Calculated properties

Compound & Space group & Case & Theory & Result \\
\hline
trigonal HfTi$_{2}$S$_{6}$ & P$\bar{3}$1m & (0001)-plane biaxial strain: -0.5% & HSE06+D3(BJ) & atomic volume 18.9 Å³/atom \\
La2AsO2 & I4/mmm & - & WC & calculated E$_{g}$ 0.00 eV \\